| compound | space group | system | theory | work of adhesion to Al(111) by r2SCAN [J/m²] | wetting ratio with Al(111) by r2SCAN |
|---|---|---|---|---|---|
| cubic Al1 Li2 Pd1 | F-43m | partner: Al(111), face: (1 1 1) | r2SCAN meta-GGA | 1.38 | 0.73 |